First-principles data

According to optPBE-vdW, the (0001) face of Ba3MnN3 in P63/m, no. 176 (film 5.4 angstroms in thickness) (remark: doubtful) has a work function of 2.62 eV.

According to r2SCAN, the (110) face of Cu2HfSe2Te in C2/m, no. 12 (film 3.8 angstroms in thickness) has an electron affinity of 4.40 eV.

At the PBEsol level, Lu substituting for Y (site 2 of 2) in CaY2ZrO6 in R3 (1 in 8) shows a calculated widest gap near the Fermi level of 4.565 eV and a calculated gap between filled and empty levels of 4.565 eV.

At the PBEsol level, vanadium-site Cr in VNiGe in P63mc, no. 186 (1 out of 12) (remark: doubtful: the cells may be in different spin or electronic states, so their differences needn't come from the stated change) shows a lattice constant a of 4.045 Å, a lattice constant c of 5.249 Å, a mean distance from the doped site to its 14 nearest neighbours of 2.667 Å and a change in volume per atom of -0.205 %.

According to mTASK, the (11-20) face of Al5P3AsSb in R3m, no. 160 (film 8.0 angstroms in thickness) has an electron affinity of 3.63 eV.

According to HISS, the (101) face of CaSc4Zn5 in P4/mmm, no. 123 (film 13.2 angstroms in thickness) has a work function of 3.45 eV.

At the r²SCAN+SOC level, a neutral Al vacancy defect in NbRh2Al in P4/mmm, no. 123 (supercell of 32 atoms) shows a density of states within about 0.4 eV of the Fermi level of 0.620 states/eV per atom.

According to r2SCAN, Pt3ZnPb2 in Cmcm has an elastic Debye temperature of 180.6 K.

At the PBE0 level, Sr-site Ta in cubic double perovskite strontium aluminum niobate (1 out of 8) (remark: doubtful) shows a calculated widest gap near the Fermi level of 2.521 eV.

At the r2SCAN level, Si-site Be in Hf3Si2 in P4/mbm, no. 127 (1 out of 12) shows a lattice constant a of 7.010 Å, a lattice constant c of 3.626 Å, a mean distance from the doped site to its 9 nearest neighbours of 2.703 Å and a change in volume per atom of -0.668 %.

At the HSE06 level, CsAlTe2 in I4/mcm shows a calculated band gap of 2.77 eV.

According to LDA, the (010) face of MgPb3S3Se in Cm, no. 8 (film 6.1 angstroms in thickness) has an electron affinity of 4.28 eV.

At the HSE06 level, the (111) face of Sc2Ir6B in Fm-3m, no. 225 (film 13.8 angstroms in thickness) shows a calculated band gap of 0.00 eV.

According to HSE06+D3(BJ), S-site P (site 2 of 3) in Ga6Al2Se5S3 in P3m1, no. 156 (1 out of 9) (remark: doubtful) has a calculated widest gap near the Fermi level of 0.694 eV.

At the PBEsol+DMFT level, hexagonal titanium diboride shows a largest lasting moment of a d shell in the paramagnet of 0.000 μB and a largest instantaneous moment of a d shell of 1.552 μB.

According to r2SCAN, CaPb2SnTe2S2 in P2/m, no. 10 (remark: doubtful: the gap is so narrow that the bands may be inverted) has an electron effective mass of 0.19 m_e.